Q: What does r²SCAN+U give for monoclinic PuAgK₂Cl₆ (space group P2₁/c)?
A: The formation energy is -2.02 eV/atom.

Task: estimate the r²SCAN+rVV10 result for monoclinic C₅H₇ClN₂O₃S (space group P2₁/c).
Answer: formation energy -0.44 eV/atom

Q: What does r2SCAN give for monoclinic GaAu₃La₃ (space group C2/m)?
A: The mean Bader charge (La) is 1.49 e, the mean Bader charge (Au) is -1.42 e and the mean Bader charge (Ga) is -0.22 e.

Task: estimate the r²SCAN+U result for Sr2YCoO6 (space group I4/mmm).
Answer: electrons per atom (filled shells, Y 4d) 1.4, band centre from the valence band top (filled shells, Y 4d) -2.80 eV, electrons per atom (filled shells, Co 3d) 6.7, band centre from the valence band top (filled shells, Co 3d) -5.09 eV, electrons per atom (filled shells, O 2p) 5.0 and band centre from the valence band top (filled shells, O 2p) -2.19 eV

Q: What does r2SCAN give for hexagonal Pt₃U (space group P6₃/mmc)?
A: The interband ε2 (0.5 eV) is 55, the interband ε2 (0.75 eV) is 28, the interband ε2 (1 eV) is 21, the interband ε2 (1.25 eV) is 23, the interband ε2 (1.5 eV) is 23 and the interband ε2 (2 eV) is 19.

Q: What does r²SCAN+rVV10 give for trigonal Cu₂Pt(NH₃)₂(CN)₆ (space group P3̄m1)?
A: The formation energy is 0.09 eV/atom.

Task: estimate the r2SCAN result for LaAsS3 (space group P21/m).
Answer: electron density of states mass 0.59 m_e, effective density of conduction states at 300 K 1.1e+19 per cm³, distance to the next conduction band 0.39 eV, hole mass 0.76 m_e, hole density of states mass 1.5 m_e and effective density of valence states at 300 K 4.7e+19 per cm³

Task: estimate the r2SCAN result for hexagonal SnPt₂Y (space group P6₃/mmc).
Answer: states at the Fermi level per eV per atom of its element (Y 4d) 0.49, states at the Fermi level per eV per atom of its element (Pt 5d) 0.19, states at the Fermi level per eV per atom of its element (Sn 5s) 0.033 and states at the Fermi level per eV per atom of its element (Sn 5p) 0.53